{"compound": "KCa(CO3)F", "space_group": "P-6m2", "method": "r2SCAN+rVV10", "formation energy [eV/atom]": -2.66}